| Compound | Space group | Theory | Remark | Result |
|---|---|---|---|---|
| NaCu3TiSe4 | P-43m | r²SCAN | - | electron DOS effective mass 3.9 m0; electron effective density of states (Nc) at 300 K 2e+20 cm^-3; E_CB2 − E_CB1 0.23 eV; effective mass (holes) 0.88 m0; m_dh* 2.1 m0; effective density of states at the valence band edge at 300 K 7.4e+19 cm^-3 |
| Ni2RhZnC | P4/mmm | r²SCAN | - | C 2p orbital occupancy per atom 3.4; normalized first moment of the occupied C 2p projected density of states about E_F -6.11 eV |
| NiGaBO4 | Cmcm | r2SCAN+U | - | bulk/shear modulus ratio 2.19; longitudinal wave speed c_L 7.75 km s⁻¹; shear sound velocity 4.13 km s⁻¹; Debye sound velocity v_D 4.61 km s⁻¹; Debye temperature T_D 662 K; theoretical minimum κ_L 2.1 W/m·K |
| Ho6Zn23 | Fm-3m | r²SCAN | - | reflectance (λ = 450 nm) 58 %; reflectance (λ = 550 nm) 59 %; reflectance (λ = 633 nm) 61 %; reflectance (λ = 650 nm) 61 % |
| YOsH5 | Cmcm | r²SCAN | - | effective mass of electrons along the crystallographic c axis 0.31 m0; electron effective mass along b 1.3 m0; electron effective mass m_e* along the a direction 3.4 m0 |
| Y2NbPt4Ge3 | P-4m2 | r²SCAN | - | heat of formation -0.9 eV atom⁻¹ |
| Yb2Te5O13 | P-1 | r2SCAN+rVV10 | - | d_NN(Te–O) 1.86 Å; d_NN(Yb–O) 2.16 Å |
| YMg4Au2 | P42/mnm | r²SCAN | - | width of the hyperbolic region 0.00 eV; average interband dielectric loss factor ε″ over the 800–2500 nm band 51 |
| K4CuNp3O12 | I4/mmm | r2SCAN shifted to the HSE06 gap | - | n_⊥c (λ = 589 nm) 2.23; index of refraction along c at a wavelength of 589 nm 2.08 |
| WMo4Rh5 | P4/mmm | r²SCAN | metallic, and in good metals electrons carry most of the heat | bulk/shear modulus ratio 1.86; longitudinal wave speed c_L 6.40 km s⁻¹; shear sound velocity 3.59 km s⁻¹; Debye sound velocity v_D 3.99 km s⁻¹; Debye temperature T_D 487 K; theoretical minimum κ_L 1.3 W/m·K |
| Ti2CoCu | Fm-3m | r²SCAN | - | net magnetization 0.007 T; DOS spin polarization at E_F 50 % |
| Rb2KMg2Cl7 | I4/mmm | r2SCAN+rVV10 | - | computed energy band gap 5.5 eV |
| Cd2SbAt | I-42d | r2SCAN+rVV10 | - | m_h* (ab plane) 0.55 m0; hole mass parallel to the c-axis 0.86 m0 |
| La4MgAl2 | R-3m | r²SCAN | - | resistivity–mean free path product along the worst axis 24.0 ×10⁻¹⁶ Ω m² |
| Fr3TlAs | Cmcm | r2SCAN+rVV10 | - | real part of the dielectric constant at a wavelength of 633 nm 3.4; imaginary part of the dielectric constant at a wavelength of 633 nm 6.4 |
| Zr6IrCu5 | Cmmm | r²SCAN | - | density of states at the Fermi energy including spin-orbit interaction 0.85 per eV per atom; E_coh (SOC) 5.22 eV atom⁻¹ |
| Hf2N2S | P-3m1 | r²SCAN | - | computed E_g^dir (with SOC) 2.32 eV |
| Cu2AlBr6 | C2/m | r2SCAN+U+rVV10 | - | ⟨V_Bader⟩(Cu) 14.3 Å³; ⟨V_Bader⟩(Al) 5.4 Å³; ⟨V_Bader⟩(Br) 36.5 Å³ |
| Mg4RhAu | C2/m | r²SCAN | - | Fermi-level density of states 0.30 per eV per atom |
| C5H3Cl2HgI2N | C2/c | r2SCAN+rVV10 | - | computed E_g^dir (with SOC) 2.60 eV |
| CrP2O7 | P-1 | r2SCAN+U | - | electron effective mass along b 1.5 m0 |
| ScHfC | Pmmn | r²SCAN | - | 44 component of the elastic stiffness tensor in Voigt notation 88.4 GPa; 55 component of the elastic stiffness tensor in Voigt notation 34.5 GPa; 66 component of the elastic stiffness tensor in Voigt notation 113 GPa |
| Y5Ag3 | P4/mmm | r²SCAN | - | number of electrons per f.u. not assigned to any atom 0.42 |
| CrP2O6 | C2/c | r2SCAN+U | - | ΔE_hull 50 meV atom⁻¹; theoretical density 3.03 g cm⁻³ |